Computed values

Crystal & Case & Method & Product bond length r(Al–H) for the newly formed bond [Å] \\
\hline
α-cristobalite SiO$_{2}$(101) slab with 4.9 single Si–OH groups per square nanometer of surface & reaction O-AlEt2* + H2 → O-AlHEt* + C2H6 (co-reactant's ligand exchange; following O-H* + AlEt3 → O-AlEt2* + C2H6; the grafted Al is bonded to one O and one OH of the surface), lateral cell size 1.63 nm² & r2SCAN+rVV10 & 1.59 \\